Within PBEsol ΔSCF on r²SCAN+rVV10 geometries, a C atom (bonded to 3 H and N; C-N 1.45 Å) of intact adsorbed Mo(NMe2)4 on clean Mo(110) (surface coverage 0.89 nm⁻²) (remark: its lab check passed, but had no case like this; partly dissociated, with a bond stretched by over 18%; the hole is probably overscreened in this small cell; a charge-transfer final state, so the main line may lie higher) is found to have a C 1s binding energy (referenced to the Fermi level, calibrated to one measured line) of 286.32 eV.
Within HSE06 on r²SCAN geometries, an H atom (neighbours In at 1.76 Å (which has 4 O); nearest O at 2.52 and 2.60 Å) at an O vacancy with one H 2.1 Å away (charge -1; as H on metal; the missing O was bonded to 3 In; the metals nearest to the vacant site are In at 1.6 Å, In at 1.8 Å, In at 2.1 Å, In at 3.6 Å and In at 3.8 Å) in non-crystalline In$_{2}$O$_{3}$ (remark: such values missed their lab check, which had only other elements; a learned potential made the glass; it may ionize in a larger cell; metals trap two of the electrons, and in HSE06 such forms are almost never as stable as charge +1) is found to have an electric quadrupole coupling constant C_Q of the ²H nucleus of 0.050 MHz and a quadrupolar asymmetry parameter η$_{Q}$ of 0.14.
An O atom (bonded to 2 In and 1 Ga at 1.89 to 2.30 Å) in amorphous multicomponent oxide with In, Ga and Zn cations in a mole ratio of 2:1:3 (pristine structure from quench run 3) was studied in LAK on r²SCAN geometries (remark: such values missed their lab check; a learned potential made the glass), where its C_Q(¹⁷O) equals 4.65 MHz.
migration of Si atoms through the bulk iridium lattice was studied in RPBE (remark: the same calculation in r2SCAN missed its lab check), where its diffusion barrier of the Si_IrV_Ir pair equals 1.57 eV.
Within r2SCAN, a substrate-free layer, 0.93 nm thick, parallel to the (010) plane of RhSi (space group No. 62) (6 atomic layers thick, [001] transport direction, T = 300 K) (remark: not checked against measurements) is found to have a ballistic electrical conductance per unit transverse length of 2.27 G₀/nm, a G$_{ballistic}$/A of 0.190 ×10¹⁵ S/m², a ballistic conductance per unit area relative to bulk of 0.794 and a relative conductivity σ/σ$_{bulk}$ (constant-τ approximation, same τ for both) of 0.424.
The band of the La-O stretch of O bonded to La and Mo (mixed with the antisymmetric La-O stretch of O bonded to three La and Mo; the lower in wavenumber of 2 such; 2 modes per cell) at the reacting site after the step MoO2Cl2 → MoO2Cl* + Cl* on bare hexagonal La2O3(0001) (1.2 nm² cell) was studied in rev-vdW-DF2 (remark: the product may have lower forms), where its mean length of the bonds involved in the stretch equals 2.435 Å.
Interstitial Si in rhombohedral LaAlO3 (space group R-3c) was studied in r²SCAN with HSE06 band edges (remark: a lower state may be missing; an unsure finite-size correction; a charge may not be stable; such peaks were too low in GaN), where its emission peak energy for radiative hole capture in charge state +3 equals 1.18 eV.
Within ωB97M-V/SMD//B3LYP-D4, the second transition state in the aqueous cleavage of the Ge-O bond of Ge(GeH3)(OH)2-OGeH3 (a cluster model of germanium's native oxide) by OH⁻ (3 further explicit waters, etchant at 1 mol/L, associative path; at this point: Ge-O breaks) is found to have a Ge-O Wiberg bond order (bond to the leaving group) of 0.20, an intrinsic atomic orbital (IAO) charge on the Ge center of 1.33 e and a leaving-oxygen IAO charge of -0.96 e.
an N vacancy near the interface of Si3N4 on GaN(1-100) (1.3 Å into the amorphous Si3N4 from interface 2, at a site bonded to 3 Si) was studied in HISS (remark: one site in one model; shallow levels aren't counted; the defect moves or rebonds away from this site), where its equilibrium charge state with E$_{F}$ = E$_{VBM}$ of GaN equals 3 e and its most stable defect charge when the Fermi energy is at the bottom of the GaN conduction band equals 1 e.
Within optB88-vdW on rev-vdW-DF2 geometries, an ordered monolayer of the amine C6H7N (R-NH2 → RNH2*, R = phenyl) on unfunctionalized ZrN(100) (4.77 molecules/nm², 2 per cell) (remark: this kind of calculation missed its lab check; such changes were mostly too negative; noisy by about 0.05 eV; its size may be too small, as electrons may leak into the layer) is found to have a work function change upon coating of -0.79 eV.
HF$_{2}$⁻-mediated Hf–O bond scission in the HfO$_{2}$ model cluster Hf(OH)$_{3}$-OHf(OH)$_{3}$ in water (4 additional explicit water molecules, 1 M etchant, pathway in which the metal first binds the incoming group) was studied in ωB97M-V/C-PCM//B3LYP-D4 (remark: this method missed its lab check; includes the metal's uptake of water; the metal may hold too few waters; forms with a further bridge, which can be much lower, were left out), where its Gibbs free energy of the product complex relative to the separated reactants at 25 °C equals -237.2 kJ mol⁻¹.
Within transition-state theory on ωB97M(2)//PBE0-D3(BJ) with Lindemann falloff, the gas-phase reaction Al(CH3)I2 → AlI + CH3I (remark: the same calculation in ωB97M-V missed its lab check on main-group rates; the program warned about an electronic state) is found to have a base-10 logarithm of the reaction rate constant in s⁻¹ at 300 °C in N$_{2}$ at 100 Pa of -22.4.